strained Si(111) (−3%) functionalized with ⅔ monolayer of H and ⅓ monolayer of I by r²SCAN => Eea 4.42 eV